Calculations on N at a vacancy of Pt near Pt on Al's site in Al3 Pt2 (P-3m1) (replacing one 1a Al atom) with RPBE (remark: not checked against measurements) yield a formation energy relative to that of interstitial N next to a vacancy of Al, vacancy on the 1a Al site of -0.14 eV.